Simulation summary

1. zinc-blende CdSe [F-43m], +1% biaxial strain in the (001) plane, other dimensions held: RPBE directional harmonic mean hole mass ⟨1/mh*⟩⁻¹ 0.160 mₑ, E_strain 1.115 meV per atom, direction-averaged in-plane stress σip (positive for tension) 0.808 GPa; vs measured: unstrained CdSe (P63mc): hole mass = 0.6 m_e
2. tetragonal YGaN2 [P-4m2], (001) in-plane biaxial strain of -2%: r2SCAN directional harmonic mean hole mass ⟨1/mh*⟩⁻¹ 1.350 mₑ, E_strain 5.656 meV per atom, direction-averaged in-plane stress σip (positive for tension) -3.048 GPa
3. tetragonal PbBrCl [P4/nmm]: PBE directional harmonic mean hole mass ⟨1/mh*⟩⁻¹ 0.706 mₑ
4. calcite-type MgCO3: r2SCAN directional harmonic mean hole mass ⟨1/mh*⟩⁻¹ 3.126 mₑ
5. chalcopyrite AgGaTe2: r²SCAN+rVV10 directional harmonic mean hole mass ⟨1/mh*⟩⁻¹ 0.154 mₑ
6. tetragonal CaMoO4 [I41/amd], fixed CaCrO4 cell: PBEsol (remark: doubtful) directional harmonic mean hole mass ⟨1/mh*⟩⁻¹ 2.494 mₑ
7. hexagonal diamond Si [P63/mmc]: SCC-DFTB (tight binding) directional harmonic mean hole mass ⟨1/mh*⟩⁻¹ 0.209 mₑ; vs measured: Si (Fd-3m): hole mass = 0.49 m_e (300 K)
8. calcite-type InBO3 [R-3c]: GLLB-SC directional harmonic mean hole mass ⟨1/mh*⟩⁻¹ 1.658 mₑ
9. B1 SrTe, (001) in-plane biaxial strain of -0.8%: PBEsol directional harmonic mean hole mass ⟨1/mh*⟩⁻¹ 0.320 mₑ, E_strain 1.482 meV per atom, direction-averaged in-plane stress σip (positive for tension) -0.794 GPa
10. ZnO, +3.6% (0001) biaxial strain, out-of-plane dimension fixed: PBEsol directional harmonic mean hole mass ⟨1/mh*⟩⁻¹ 0.345 mₑ, E_strain 28.49 meV per atom, direction-averaged in-plane stress σip (positive for tension) 10.16 GPa; vs measured: unstrained ZnO (wurtzite, P63mc): hole mass = 0.59 m_e (single value)
11. cubic CsGeBr3: LDA (VWN) directional harmonic mean hole mass ⟨1/mh*⟩⁻¹ 0.036 mₑ
12. GaP, at a pressure of 0.5 GPa: PW91 directional harmonic mean hole mass ⟨1/mh*⟩⁻¹ 0.207 mₑ; vs measured: GaP (F-43m) at ambient pressure: hole mass = 0.6 m_e (single value)
13. AlSb: PBE+D3(BJ) directional harmonic mean hole mass ⟨1/mh*⟩⁻¹ 0.183 mₑ; vs measured: hole mass = 0.4 m_e
14. InP, uniaxial [001] strain of +1.5%: SCAN directional harmonic mean hole mass ⟨1/mh*⟩⁻¹ 0.153 mₑ, E_strain 1.169 meV per atom, stress along the uniaxial loading direction (positive for tension) 1.160 GPa; vs measured: unstrained InP (F-43m): hole mass = 0.64 m_e (weighted average)
15. zinc-blende AlAs [F-43m], -3.6% uniaxial strain along [110]: PBEsol directional harmonic mean hole mass ⟨1/mh*⟩⁻¹ 0.237 mₑ, E_strain 10.38 meV per atom, stress along the uniaxial loading direction (positive for tension) -4.072 GPa
16. ScGa2AlN4 [P-4m2]: PBE directional harmonic mean hole mass ⟨1/mh*⟩⁻¹ 0.911 mₑ